Computed values

* amorphous-phase InGaZnO4, O atom (neighbours Ga at 1.81 Å (which has 4 O), Ga at 1.86 Å (4 O), In at 2.23 Å (6 O); 2.62 Å from the defect) at an O vacancy (charge +2; the missing O was bonded to 1 In, 1 Ga and 2 Zn; nearest metals Zn at 1.9 Å, Ga at 2.1 Å, Zn at 2.5 Å, In at 3.0 Å and Ga at 3.1 Å), 1 eV broadening, energy scale calibrated to ZnO's measured peak: LAK with a full core hole on r²SCAN geometries (remark: such values missed their lab check; a learned potential made the glass) O K-edge XANES onset energy at σ = 0.25 Mb 532.26 eV, center of mass of the O K-edge XAS spectrum between 528 and 548 eV 538.75 eV, E_peak (O K-edge XAS, peak 1 of 2) 534.0 eV, energy of the 2nd of 2 maxima in the oxygen K-edge X-ray absorption spectrum 541.4 eV